ordered Mo$_{0.5}$W$_{0.5}$S$_{3}$ (No. 12) | HISS (remark: doubtful: the cell and its end members may not have kept one structure) | energy relative to the composition-weighted average of MoS$_{3}$ and WS$_{3}$ in their Imma forms: -10.01 meV/atom